Calculated properties

MgMnRhCu [I-4m2, tetragonal] by DFT-r2SCAN -> R at λ = 450 nm 58 %, R at λ = 550 nm 57 %, R at λ = 633 nm 62 %, R at λ = 650 nm 62 %
LaPdCuSb2 [P4/nmm, tetragonal] by DFT-r2SCAN -> shortest Cu–Sb distance 2.52 Å, shortest Pd–Sb distance 2.70 Å, shortest La–Pd distance 3.38 Å
Li3DyY2S6 [C2/m, monoclinic] by DFT-r2SCAN -> V/N 20.4 Å³/atom
ZrCu6In6 [Immm] by DFT-r2SCAN -> Zr-4d N(EF) per eV per Zr atom 0.92, Cu-3d N(EF) per eV per Cu atom 0.059, In-5s N(EF) per eV per In atom 0.036, In-5p N(EF) per eV per In atom 0.22
Gd3YAl4O12 [Pm] by DFT-r2SCAN -> energy above hull (E_hull) 2 meV atom⁻¹, cohesion energy 6.82 eV/atom, crystallographic density Dx 6.92 g/cm³
Li2NpZrO6 [R3, rhombohedral] by r²SCAN shifted to the HSE06 gap -> direct absorption edge (α = 1 μm⁻¹) 4.55 eV, calculated excess of the optical onset over the energy gap 0.65 eV, direct absorption edge (α = 10 μm⁻¹) 4.76 eV, 589 nm absorption coefficient due to k-conserving transitions 0.00 per μm, maximum theoretical PV efficiency for a 0.5-micrometer-thick absorber (direct absorption only) 0.0 %
Co4Pt3 [I4/mmm] by DFT-r2SCAN -> Co-3d N(EF) per eV per Co atom 0.84, Pt-5d N(EF) per eV per Pt atom 0.46
MgHfIn [P63/mmc, hexagonal] by DFT-r2SCAN -> real permittivity ε′ at 633 nm 8.2, imaginary part of the relative permittivity at 633 nm 21
BaCu6P2 [P4/mmm, tetragonal] by DFT-r2SCAN -> absorption cross section per unit volume of a small sphere in water from 400 to 700 nm 20 μm²/μm³, absorption cross section per unit volume of a small sphere in water from 700 to 1350 nm 9.3 μm²/μm³
Sc14HfNb [Amm2] by DFT-r2SCAN -> N(EF) with SOC 1.04 per eV per atom, E_coh (SOC) 4.21 eV/atom
Y3Rh4B4C3 [I4/mmm, tetragonal] by DFT-r2SCAN -> absorption cross section per unit volume of a small sphere in water from 400 to 700 nm 18 μm²/μm³, absorption cross section per unit volume of a small sphere in water from 700 to 1350 nm 6.7 μm²/μm³
TaCo5 [Cmmm] by DFT-r2SCAN -> principal component of the electric field gradient at the tantalum site -2.32 ×10²¹ V/m², quadrupole asymmetry parameter for tantalum 0.47, magnitude of CQ(Ta) 178 MHz, highest Ta NQR frequency 37.2 MHz